DFT results

Crystal & Space group & System & Functional & Remark & Maximum zone-center phonon frequency (no LO-TO splitting) [cm⁻¹] \\
\hline
Al$_{4}$As$_{3}$Sb & Pmm2, No. 25 & - & PET-OMAD-S (machine-learned potential) & without LO-TO splitting & 363 \\
Ga3GeCN3 & Pm & at 3 GPa & r2SCAN+D3(BJ)-ATM & without LO-TO splitting & 773 \\
Ba$_{2}$Sr$_{2}$InGa$_{3}$Al$_{4}$ & I4mm, No. 107 & - & PET-OMat-S (machine-learned potential) & without LO-TO splitting & 243 \\
NbW$_{3}$ & Immm, No. 71 & - & SevenNet-0 (machine-learned potential) & without LO-TO splitting & 186 \\
ZrNi$_{3}$B & Pm$\bar{3}$m, No. 221 & - & MACE-MPA-0 (machine-learned potential) & without LO-TO splitting & 607 \\
Zr$_{3}$Sn & Pm$\bar{3}$m, No. 221 & - & r²SCAN & without LO-TO splitting & 181 \\
Ge$_{4}$SnSSe$_{4}$ & R3m, No. 160 & - & r²SCAN & doubtful: it relaxed to a cell whose proportions differ from the given one's by over 8%; without LO-TO splitting & 258 \\
CaCuIn2 & Cmcm & at 0.5 GPa & r²SCAN & without LO-TO splitting & 188 \\
YPd$_{2}$Al & P6$_{3}$/mmc, No. 194 & external pressure of 9 GPa & HSE06 & without LO-TO splitting & 316 \\
ScPdP & F-43m & - & r²SCAN & without LO-TO splitting & 259 \\
Rb$_{6}$OTe$_{2}$ & P$\bar{3}$m1, No. 164 & at the lattice parameters of Cs$_{6}$OTe$_{2}$ & PBEsol+D4 & without LO-TO splitting & 238 \\
MgHgTe$_{2}$ & P$\bar{4}$m2, No. 115 & -0.5% (001) biaxial strain & PBEsol & without LO-TO splitting & 252 \\
Pb$_{3}$HgSn$_{2}$Te$_{6}$ & Amm2, No. 38 & - & r²SCAN & without LO-TO splitting & 103 \\
TaAl$_{2}$ & P6$_{2}$22, No. 180 & external pressure of 10 GPa & PBEsol & without LO-TO splitting & 382 \\
Be$_{4}$Si$_{3}$CN$_{8}$ & C2, No. 5 & ε_[001] = -3.6%, uniaxial & r²SCAN & without LO-TO splitting & 1085 \\
CdSiBi$_{2}$ & I$\bar{4}$2d, No. 122 & - & r²SCAN & without LO-TO splitting & 298 \\